{"compound": "tetragonal Zn2GeSiAs4", "space_group": "No. 121", "method": "r2SCAN + SOC", "remark": "The undoped crystal's own electrons and holes change the coefficient by 10 μV/K or more up to 10¹⁹ per cm³ at 300 K, up to 10²⁰ at 600 K and up to 10²⁰ at 900 K, and the second set's often at heavier doping and lower temperature too. Those values, of which some even have their sign reversed, hang on the overlap, and on giving electrons and holes the same relaxation time. r2SCAN can close a real gap. HSE06 gives these bands a gap of 0.35 eV", "undoped conductivity over relaxation time (a, 300 K) [×10¹⁸ per Ω m s]": 1.2, "undoped conductivity over relaxation time (a, 600 K) [×10¹⁸ per Ω m s]": 3.6, "undoped conductivity over relaxation time (a, 900 K) [×10¹⁸ per Ω m s]": 7.2, "undoped conductivity over relaxation time (c, 300 K) [×10¹⁸ per Ω m s]": 0.78, "undoped conductivity over relaxation time (c, 600 K) [×10¹⁸ per Ω m s]": 2.4, "undoped conductivity over relaxation time (c, 900 K) [×10¹⁸ per Ω m s]": 4.7}
{"compound": "tetragonal Mg14CoVO16", "space_group": "No. 123", "method": "r2SCAN+U", "highest phonon frequency [cm-1]": 692, "highest longitudinal phonon frequency at gamma [cm-1]": 686, "mean phonon frequency [cm-1]": 390, "Debye temperature of the mean phonon frequency [K]": 748, "widest phonon gap [cm-1]": 0, "zero point energy [meV/atom]": 72.5}